Computed values

At the DFT-HSE06 level, Ag4CuAl5 (space group P-6m2, #187) shows a density of states within about 0.2 eV of the Fermi energy of 0.218 states/eV per atom.

At the DD-RSH-CAM level, AuVO3 (space group R-3, #148) shows a calculated energy gap of 1.9 eV.

At the DFT-r2SCAN level, AlB2P3 (space group P3m1, #156) (-1.5% strain applied along the [0001] axis) shows a lowest optical phonon frequency at Γ (imaginary shown as negative) of 120.2 cm^-1, a lattice thermal conductivity (κ_xx + κ_yy + κ_zz)/3 at 300 K of 83.72 W/(m·K), a lattice thermal conductivity κ_⊥ (normal to c) at 300 K of 94.79 W/(m·K), a c-axis lattice thermal conductivity at 300 K of 61.60 W/(m·K) and an average lattice thermal conductivity of the isotopically pure crystal at 300 K of 85.98 W/(m·K).

According to N12, CsAgO2 (space group Pmmm, #47) has an elastic-constant Debye temperature T_D of 220.1 K.

According to SevenNet-l3i5 (machine-learned potential), Ga2Al5P4Sb3 (space group R3m, #160) has a lowest optical phonon frequency at Γ (imaginary shown as negative) of 34.31 cm^-1.

At the DFT-PBEsol level, KIBr2 (space group P6_3/mmc, #194) shows an electron band mass of 0.69 m_e.

According to DFT-r2SCAN, MgFePt2 (space group P4/mmm) (+1% biaxial strain in the (001) plane) has a cell volume per atom of 15 Å^3/atom.

At the DFT-HSE06 level, CdZn5S4Se2 (space group P3m1, #156) shows a calculated energy gap of 1.8 eV.

At the SOGGA level, Pt (space group Fm-3m) (+1% biaxial strain in the (110) plane) shows a density of states within about 0.2 eV of the Fermi energy of 1.748 states/eV per atom, a Fermi velocity averaged over the Fermi surface of 4.400 10⁵ m/s, a direction-averaged Drude plasma frequency of 8.920 eV, an orientation-averaged ρλ product of 3.439 10⁻¹⁶ Ω m², a strain energy E_s of 3.502 meV atom⁻¹ and a direction-averaged in-plane stress σ_ip (positive for tension) of 3.866 GPa. Experimentally, unstrained Pt (fcc, Fm-3m) has a plasma energy of 5.15 eV (optical).

According to SevenNet-l3i5 (machine-learned potential), KRbAuBr3F (space group Pm) has a cell volume per atom of 33 Å^3/atom.

According to r2SCAN+D3(BJ), CaAl2S4 (space group R-3m, #166) has an orientationally averaged effective hole mass (harmonic average) of 0.841 m_e.

According to DFT (LDA), ZrWMoN2 (space group Cc, #9) has a calculated energy gap of 0.0 eV.

At the DFT-HSE06 level, ordered SnSe0.75Te0.25 (space group Cmmm, #65) shows a cell volume per atom of 28 Å^3/atom.

At the DFT-HSE06 level, BaCa2S3 (space group Immm, #71) shows a calculated energy gap of 3.2 eV.

At the DFT (LDA) level, ScInTe2 (space group P6_3/mmc, #194) shows a formation energy from the elements of -0.9 eV/atom.

According to DFT-HSE06, NaHTe (space group P2_1/m, #11) has a d_avg (Te site to first-shell neighbours) of 1.668 Å.

According to DFT-PBEsol, BeHgZn2S4 (space group I-42m, #121) has a lowest optical phonon frequency at Γ (imaginary shown as negative) of 60.38 cm^-1, a mean clamped-ion dielectric constant of 6.781, a mean long-wavelength refractive index of 2.604 and a double refraction (n_e − n_o) of -0.110.

At the HISS level, LaPt2Zn2 (space group P4/mmm) shows a cell volume per atom of 20 Å^3/atom.

According to DFT-PBEsol, Mo2Si3C5 (space group R3m) (-1% uniaxial strain along [0001]) has a lowest optical phonon frequency at Γ (imaginary shown as negative) of 70.05 cm^-1.

At the DD-RSH-CAM level, Al2SSe2 (space group Cm, #8) shows a calculated energy gap of 2.8 eV.

At the HSE06+D3 level, InSiS3 (space group P-31m, #162) (biaxially strained by -0.5% in the (0001) plane) shows a calculated lowest direct bandgap of 3.059 eV, a strain energy E_s of 0.603 meV atom⁻¹ and a direction-averaged in-plane stress σ_ip (positive for tension) of -0.793 GPa.

At the r2SCAN+D3(BJ) level, Cd2HgS2Se (space group P1) shows a cell volume per atom of 23 Å^3/atom.

According to MACE-MPA-0 (machine-learned potential), ZrAgZn4 (space group F-43m, #216) has a cell volume per atom of 16 Å^3/atom.

At the PET-OMat-S (machine-learned potential) level, Ni4AuAl3 (space group P4/mmm, #123) shows a compression modulus of 158 GPa.